Computed values

TM predicts that Sc3CoAl3Ge2 in P-62m has an E_form of -0.8 eV per atom.
PET-OMat-S (machine-learned potential) predicts that CaNiCuSi2 in I-4m2 has an E_form of -0.5 eV per atom.
OFR2 gives SrCaGe in F-43m an E_form of -0.6 eV per atom.
SevenNet-0 (machine-learned potential) gives Zn2Al3 in R-3m an E_form of 0.0 eV per atom.
AM05 gives Li2YAlSeS3 in Pm an E_form of -1.4 eV per atom.
SevenNet-0 (machine-learned potential) predicts that TiCo4Ga in F-43m has an E_form of -0.2 eV per atom.
DFT-PBEsol gives SrScSn in P4/nmm an E_form of -0.6 eV per atom.
PET-OMAD-S (machine-learned potential) gives Pd2AlIn3 in Pn-3m an E_form of -0.4 eV per atom.